Calculated properties

Formula & Space group & Theory & Calculated band gap [eV] \\
\hline
Cs3ZnBr5 & I4/mcm & r2SCAN+rVV10 & 4.38 \\
Cs$_{4}$BSe$_{2}$I$_{3}$ & C2/m, monoclinic & r²SCAN & 3.96 \\
cesium barium tantalum sulfide CsBaTa$_{2}$S$_{6}$ & P-3m1, trigonal & HSE & 0.21 \\
manganese iron boride MnFe$_{2}$B$_{4}$ & Immm, orthorhombic & r²SCAN & 0.00 \\